DFT results

An In atom (neighbours O at 2.06, 2.10, 2.13, 2.18 and 2.29 Å; H at 2.18 Å; nearest metal Zn at 3.16 Å; 2.18 Å from the defect) at interstitial H (charge 0; as H on metal; nearest metals Zn at 1.7 Å, In at 2.2 Å, Zn at 2.5 Å, Ga at 2.8 Å and In at 3.1 Å) in low-density amorphous InGaZnO4 (5.24 g/cm³) was studied in LAK on r²SCAN geometries (remark: a learned potential made the glass; the structure isn't a minimum in HSE06; the isotropic part lacks core polarization; this form is never the stable one in HSE06), where its isotropic ¹¹⁵In HFCC equals -103 MHz, its ¹¹⁵In hyperfine coupling tensor principal component (smallest in magnitude) equals -87.0 MHz, its ¹¹⁵In hyperfine coupling tensor principal component (intermediate in magnitude) equals -110 MHz and its largest-magnitude principal value of the ¹¹⁵In hyperfine tensor equals -114 MHz.